According to r²SCAN, Cr3Zn [Cmmm, orthorhombic] (lattice fixed to that of Cr3Cu) has a density of states within about 0.2 eV of the Fermi level of 0.547 states/eV per atom and a mean Fermi velocity of 3.984 10⁵ m/s. At the DD-RSH-CAM level, C5N4 [R3c, rhombohedral] (applied [1-100]–[11-20] shear of +6.75%) shows a calculated band gap of 10.14 eV. According to r2SCAN+D4, carbon dioxide phase III ((010) biaxial strain, ε = +0.75%) has an energy relative to the unstrained cell of 0.086 meV/atom and a mean in-plane stress, positive in tension of 0.129 GPa. At the r²SCAN level, TaNb2Ni2Al7 [Cm, monoclinic] ((100) biaxial strain, ε = -1%) shows a lattice constant a of 13.61 Å, a lattice constant b of 5.341 Å, a lattice constant c of 4.886 Å, a density of 6.310 g/cm³, a mean distance to the nearest neighbour of 2.640 Å and a shortest distance from Al to its first shell of neighbours of 2.594 Å. According to PBEsol, SmAgTe2 [R-3m, rhombohedral] has a formation energy of -0.76 eV per atom. According to r2SCAN+D3(BJ), GaSCl [P3m1, trigonal] has a formation energy of -1.11 eV per atom. At the r2SCAN+rVV10 level, Pb2ZnO2Cl2 [C2/m, monoclinic] shows a density of 6.982 g/cm³, a mean distance to the nearest neighbour of 2.247 Å, a lattice constant a of 11.50 Å, a lattice constant b of 3.790 Å, a lattice constant c of 7.490 Å and a β of the conventional cell of 121.9 °. According to PBEsol, CuAg5 [Cmmm, orthorhombic] ((001) biaxial strain, ε = +3%) has a volume of 16.0 Å³ per atom. According to PBEsol, PuPt2Si2 [P4/nmm, tetragonal] ((001) biaxial strain, ε = +0.5%) (remark: not the ground state) has a volume of 17.2 Å³ per atom. According to PBEsol, La2Ir4Si4ON [P4/mmm] has a volume of 15.9 Å³ per atom. According to PBEsol, Cu4InGaAl2S8 [Amm2] has a calculated band gap of 0.71 eV. According to r²SCAN, NbV5 [P-3m1, trigonal] has a density of states within about 0.2 eV of the Fermi level of 1.534 states/eV per atom. According to r2SCAN+rVV10, CSe2 [Cmce] (remark: doubtful: two programs disagree under rev-vdW-DF2) has a lattice constant c of 8.926 Å. At the r2SCAN+D3(BJ) level, Ta2Se [P4/nmm] (-3% biaxial strain in the (001) plane) shows a strain normal to the (001) plane of 3.089 %. At the PBEsol level, La2CuN3 [Immm, orthorhombic] ((100) biaxial strain, ε = +2.4%) shows a volume of 15.0 Å³ per atom. At the rev-vdW-DF2 level, Zr3Pt2Se10 [C2/m, monoclinic] (remark: doubtful: the gap is so narrow that the bands may be crossed or inverted) shows a calculated band gap of 0.12 eV.